First-principles data

lanthanum-doped wurtzite GaN (16.7% of cation sites), cell and ions relaxed to zero stress, one Ga$_{40}$La$_{8}$N$_{48}$ SQS cell, single ferroelectric domain by DFT (LDA) (remark: not checked against measurements) → piezoelectric constant e$_{33}$ 1.03 C/m2, piezoelectric constant e$_{31}$ -0.58 C/m2, piezoelectric constant e$_{15}$ -0.49 C/m2, thin-film piezoelectric stress constant e31,f (clamped) -0.97 C/m2